formula & symmetry & system & theory & mean distance to the nearest neighbour [Å] & shortest distance between two atoms [Å] \\
\hline
Au3AgIn & P3m1 & (11-20) surface, 6.9 Å film & DFT-PBE & 2.784 & 2.745 \\